At the DFT-r2SCAN level, the (023) facet of GaZr4N2 (#63) shows an E_surf of 1.9 J m⁻².
At the DFT-r2SCAN level, Cu3Sc3Sb4 (#220) shows a K0 of 87 GPa.
At the optB86b-vdW level, HgAg2I2 (#12) shows a theoretical density of 6.92 g/cm^3.
According to the study of doping limits (r2SCAN, against HSE06's band edges), LiCaN (P42/mmc) has a CBM energy minus n-type Fermi-level pinning energy of -0.86 eV and a p-type Fermi-level pinning energy above the valence-band maximum of 1.05 eV.
At the DFT-HSE06 level, tetragonal spinel NbZnLiO4 shows a computed Eg^dir of 4.77 eV, a computed electronic band gap Eg with SOC included of 4.64 eV, a theoretical density of 4.92 g/cm^3 and an energy relative to the most stable decomposition products of -7 meV per atom.
At the r2SCAN+U level, Fe2O5Te (#14) shows a theoretical density of 5.25 g/cm^3 and an energy relative to the most stable decomposition products of 1 meV per atom.
At the r2SCAN+U level, SnFeNaO4 (#62) shows a theoretical density of 5.48 g/cm^3 and an energy relative to the most stable decomposition products of 23 meV per atom.
At the r2SCAN+rVV10 level, Rb2Cu2ZrS4 (C2/m) shows a magnetization M of 0.0 μ_B/atom.
According to DFT-r2SCAN, PtZnSn (F-43m) has a K0 of 122 GPa.
According to DFT-r2SCAN, TaSc3N4 (#65) has an E_surf for the lowest-energy termination of the most easily formed face of 1.37 J m⁻² and a work function of the most stable termination of the lowest-energy surface of 1.96 eV.
At the DFT-r2SCAN level, the (10-10) facet of AlZr2N MAX phase (remark: on (10−10), next to Al and Zr) shows an adsorption energy ΔE_ads of H2 dissociated into neighboring fragments, calculated with r2SCAN of -1.93 eV.
At the r2SCAN, against HSE06's band edges level, Mn_In in stannite-type InZn2CuS4 shows an EA − EV of 0.86 eV, a deepest defect transition level, from the nearer of the VBM and CBM of 0.86 eV, a defect luminescence band maximum of 1.06 eV and a classical carrier capture barrier ΔEb of 2.38 eV.
According to DFT-r2SCAN, VAlY2O6 (#14) (remark: the magnetic order is undecided) has a magnetization M of 0.2 μ_B/atom.
According to r2SCAN+rVV10, Sn7TiBa16S32 (#1) has a magnetization M of 0.0 μ_B/atom.
According to rev-vdW-DF2, Zn2AuCs (#160) has a V/N of 29 Å³/atom.
According to DFT-r2SCAN, Heusler Co2MnGa (Fm-3m) has a K0 of 194 GPa.
According to r2SCAN+rVV10, Mg2SnSe4 (Pnma) has a K0 of 48 GPa.
According to DFT-r2SCAN, Cd2Cu3O5 (#65) has a V/N of 12 Å³/atom.
According to r2SCAN+rVV10, TlF (#57) has a modulus of rigidity of 9 GPa and an elastic modulus (E) of 25 GPa.
At the DFT-r2SCAN level, Ga2BaO4 (#4) shows a V/N of 16 Å³/atom.
At the DFT-r2SCAN level, neutral V_O in TcSrO3 (#62) (O-rich) shows an E_form of 4.8 eV.
According to DFT-r2SCAN, Mg3CaSi4O12 (#5) has a V/N of 11 Å³/atom.
According to r2SCAN+rVV10, SnPd6Mg (#123) has a theoretical density of 10.52 g/cm^3, an energy relative to the most stable decomposition products of 7 meV per atom, a crystal binding energy relative to isolated atoms of 4.48 eV per atom and a total DOS at the Fermi energy of 0.73 per eV per atom.
According to DFT-r2SCAN, the (10-10) facet of AlNb3C2 (#194) has an E_vac − EF of 3.9 eV.
At the DFT-r2SCAN level, the (10-10) facet of Ni3Ta2Ge (#194) shows an E_surf of 2.5 J m⁻².
At the DFT-HSE06 level, AlZnON (#156) shows a V/N of 11 Å³/atom.
At the DFT-HSE06 level, AuK3Ge4 (#59) shows a computed Eg^dir of 1.33 eV.
According to DFT-r2SCAN, Re2N (P63/mmc) has a theoretical density of 18.74 g/cm^3, a crystal binding energy relative to isolated atoms of 6.68 eV per atom and a total DOS at the Fermi energy of 0.33 per eV per atom.
At the harmonic phonons (r2SCAN+U, with PBEsol+U's Born charges) level, V4Nb4CaBa7O24 (#8) (element: Ca) shows a 1D u_rms(Ca) at 0 K (r2SCAN+U) of 0.0856 angstrom and a 1D u_rms(Ca) at 298 K (r2SCAN+U) of 0.254 angstrom.
According to DFT-r2SCAN, CaZn7Sn8As16 (I-4) has a magnetization M of 0.0 μ_B/atom.
At the DFT-r2SCAN level, Bi4Pt4Ba3 (#12) shows a theoretical density of 10.39 g/cm^3, a crystal binding energy relative to isolated atoms of 4.23 eV per atom and a total DOS at the Fermi energy of 0.503 per eV per atom.
At the r2SCAN+rVV10 level, GaYS3 (#40) shows a ΔE for the lowest-energy site swap of two unlike atoms of 1.25 eV.